At the PET-MAD-S 1.6+D3(BJ) (machine-learned potential) level, LaTeCl in Pnma shows a mean κ_lat (T = 300 K) of 2.648 W/(m K) and a κ_l,avg (300 K, no isotope scattering) of 2.671 W/(m K). At the PBEsol level, SrSbAsO₆ in P312 shows a ΔH_f of -1.9 eV/atom.